Computed values

## chlorine substituting for oxygen in amorphous indium gallium zinc oxide (In:Ga:Zn = 1:3:2)
r²SCAN results
remark: a learned potential made the glass; not checked against measurements
standard deviation over sites of the Fermi level, counted upwards from the conduction band minimum, at which the ion takes two electrons and parts into a neutral O vacancy and a distant ion (charge +1): 0.24 eV

## Cl dopant at the O site of amorphous In-Ga-O with cation ratio In:Ga = 3:1
DD-PBE0 results
remark: a learned potential made the glass; not checked against measurements; the sites that gave a value needn't be typical; some of the neutral vacancies are shallow in r2SCAN, and may ionise in a larger cell
standard deviation over sites of the Fermi level, counted upwards from the conduction band minimum, at which the ion takes two electrons and parts into a neutral O vacancy and a distant ion (charge +1): 0.26 eV